{"compound": "gas-phase reaction GaF2I + HI → GaFI2 + HF", "method": "transition-state theory with Eckart tunneling on PBE0-D3(BJ)//ωB97X-D3(BJ)", "remark": "the same calculation in ωB97M-V missed its lab check on rates; overstated, as the saddle lies below the reactants", "base-10 logarithm of the limiting high-pressure rate constant k_∞ in cm³ molecule⁻¹ s⁻¹ at 100 °C": -10.1, "base-10 logarithm of the limiting high-pressure rate constant k_∞ in cm³ molecule⁻¹ s⁻¹ at 200 °C": -10.7, "base-10 logarithm of the limiting high-pressure rate constant k_∞ in cm³ molecule⁻¹ s⁻¹ at 300 °C": -11.1, "base-10 logarithm of the limiting high-pressure rate constant k_∞ in cm³ molecule⁻¹ s⁻¹ at 400 °C": -11.3}
{"compound": "otherwise clean AlN(10-10)", "system": "reaction NH3(g) + Cl* → NH2* + HCl(g) (exchange with a surface group; the molecule's H atom bonds to the surface group's Cl atom, and the rest of the molecule stays on the surface) at a surface Al atom, H on an adjacent N atom, 1.23 nm² surface cell", "method": "r2SCAN+rVV10", "remark": "its k-points omit Γ, so the gap may be too wide", "slab HOMO energy vs. vacuum before reaction [eV]": -6.09, "slab LUMO energy relative to vacuum before the reaction step [eV]": -2.77, "highest occupied level of the slab relative to the vacuum level after the reaction and removal of any gaseous product [eV]": -5.18}
{"compound": "reaction H2* + Cl* → HCl* + H* on Al-terminated D023-ZrAl3(110)", "method": "rev-vdW-DF2", "remark": "DFT didn't follow the whole path", "d_TS(H–H) of the breaking bond [Å]": 1.24, "forming H-Cl bond distance at the TS [Å]": 1.44, "imaginary frequency of the transition state (magnitude, rigid slab) [1/cm]": 268, "net Bader charge of the adsorbate at the transition state [e]": -0.84, "ZPVE correction to the forward barrier height [eV]": -0.03}
{"compound": "monoclinic zirconia", "system": "Cl_O–Si_Zr center, charge -1, on the O site with 3 Zr at 2.05 to 2.16 Å, atom: Si with 3 O at 1.68 to 1.78 Å, part of the defect", "method": "DFT (r2SCAN)", "QTAIM atomic charge of Si in the ground state [e]": 1.90}
{"compound": "hydroxylated wurtzite ZnO(10-10), with 3.0 terminal OH, 3.0 bridging OH and 3.0 H2O per nm²", "system": "surface O atom (bonded to H and 3 Zn; donating an H bond to O; 1.6 Å below the adsorbate-free surface's top heavy atom) beside reacted MoF6 (turned into F6MoO (with O from the slab, on Zn)), coverage 0.75 per nm²", "method": "PBEsol ΔSCF on r2SCAN+rVV10 geometries", "remark": "its lab check passed, but had no case like this; other products may be lower", "O 1s BE (vs. E_vac of the adsorbate-free surface, one-point calibration to experiment) [eV]": 537.02, "O 1s binding energy shift relative to the substrate peak [eV]": 1.97}
{"compound": "Zr solute at the Σ9 (111)/(-1-15)[1-10] asymmetric tilt GB in fcc Cu", "system": "solute on the Cu site 1.2 Å away from the interface plane, boundary area of 1.00 nm² per solute atom", "method": "DFT (r2SCAN)", "remark": "this method missed its lab check", "segregation energy relative to a substitutional site in bulk Cu (negative = favorable segregation) [eV]": -0.65}
{"compound": "CH2N* → CH2* + N* on η2-CuAl(001) (Al/Cu-terminated, axis convention b < c < a)", "method": "RPBE//rev-vdW-DF2", "remark": "a structure isn't fully relaxed", "barrier height from the adsorbed reactant to the transition state [eV]": 2.03}
{"compound": "hydroxylated monoclinic HfO2(001) with a bridging OH coverage of 7.6 per nm², in which 1.9 OH per nm² have been replaced by Br", "system": "surface area of 1.05 nm² per cell", "method": "r2SCAN+rVV10", "valence band maximum of the slab's upper half relative to vacuum [eV]": -6.86, "lowest empty level of the top half of the slab, measured from vacuum [eV]": -2.69}
{"compound": "(110) facet of MgF2", "system": "ligand transfer F* + SnCl4 → Cl* + SnFCl3, which hands Cl to a top Mg atom (originally bonded to 5 F), surface area of 1.58 nm² per cell", "method": "RPBE//r2SCAN+rVV10", "remark": "not checked against measurements; the product has a lower form", "reaction energy at infinite separation of both reactants and products [eV]": 1.58, "desorption energy of the volatile product [eV]": 0.55}
{"compound": "vacant O site near the junction of GeO2 with the (001) surface of Ge", "system": "z = 4.8 Å into a-GeO2 (z = 0 at interface 1), bonding neighbors: 2 Ge", "method": "TASK", "remark": "one site in one model; the same calculation in HSE06 missed its lab check", "effective correlation energy U (negative for negative-U behavior), charge state 0 [eV]": 1.76}
{"compound": "H-terminated InN(000-1) apart from the reaction site", "system": "reaction C2H5* + H* → C2H6(g) (recombinative desorption) at two neighbouring top atoms (N-C2H5 and N-H), 75% H coverage of the top-layer atoms, lateral cell area 1.30 nm²", "method": "r2SCAN+rVV10", "remark": "this method missed its lab check on barriers; a spin crossing wasn't calculated; its electronic state is in doubt", "forward reaction barrier, E_a,fwd [eV]": 3.76, "reverse barrier from the adsorbed products [eV]": 0.25}
{"compound": "uncoated rutile-phase SnO2(110)", "system": "ordered monolayer of the thiol C12H10S (R-SH → RS* + H*, R = biphenyl-4-yl, H* on a surface anion), 3.11 × 10¹⁴ molecules/cm², 2 per cell", "method": "BEEF-vdW on rev-vdW-DF2 geometries", "remark": "this kind of calculation missed its lab check; sensitive to the slab's thickness; such changes were mostly too negative", "work function shift ΔΦ on coating (vacuum-level step, excluding band bending) [eV]": -1.22}
{"compound": "F-for-O substitution in amorphous Ga-Zn oxide with 1 Ga to every 5 Zn", "system": "averaged across sites", "method": "r2SCAN + transition-state theory", "remark": "a learned potential made the glass; not checked against measurements; a lower hop is often missed; one hop doesn't show how mobile it is", "log10 ν for the lowest-barrier F move to another site, ν in s⁻¹, q = +1, at 100 °C": -4.3, "log10 ν for the lowest-barrier F move to another site, ν in s⁻¹, q = +1, at 250 °C": 0.8, "log10 ν for the lowest-barrier F move to another site, ν in s⁻¹, q = +1, at 400 °C": 3.5}
{"compound": "aqueous [WOF3(OH)(H2O)]⁻ + H⁺ + e⁻ → [WF3(OH)2(H2O)]⁻", "method": "PBE0-D3(BJ)/SMD//B3LYP-D4 with no outer waters", "remark": "the same calculation in ωB97M-V/SMD missed its lab check; the method's mean absolute error on like measurements is 0.38 V; a species may have a lower form", "standard reduction potential on the SHE scale [V]": -1.06}
{"compound": "reaction Al(CH3)2Cl* → Al(CH3)2* + Cl* on Al-terminated θ-CuAl2(001) precovered with 2.2 hfac per nm²", "system": "1.83 nm² cell, hfac: hexafluoroacetylacetonate", "method": "r2SCAN+rVV10//rev-vdW-DF2", "remark": "the same calculation in rev-vdW-DF2 missed its lab check on clean surfaces' barriers; the layer has a lower arrangement that the search missed; the surface itself rearranges; counts from the reactant's rearranged layer; the top may be too high, as its layer is in a higher form than the reactant's; the search may have missed a lower arrangement of the layer; it binds differently on the clean surface; the clean surface's cell may differ in width", "transition-state destabilisation relative to the clean surface, both energies referenced to the gas (positive = less stable) [eV]": 0.21}
{"compound": "near-interface V_Ga at the Al2O3/In0.5Ga0.5As(001) interface, As-terminated", "system": "In0.5Ga0.5As side of interface 1 (upper As-terminated (001) face, against Al2O3), 2.4 Å deep, coordinated by 4 As", "method": "hybrid DFT (HSE06)", "remark": "one site in one model; one charge is only metastable; the defect moves or rebonds away from this site; includes a wider rearrangement of the stack; not converged with the cell's size; a lower state of another sort isn't counted; this method missed its lab check", "E_t − E_v (+1/0), In0.5Ga0.5As [eV]": 0.74, "E_C − E_t (+1/0, In0.5Ga0.5As) [eV]": -0.22, "(+1/0) charge transition level above the a-Al2O3 VBM [eV]": 4.81, "E_C − E_t (+1/0, a-Al2O3) [eV]": 0.63}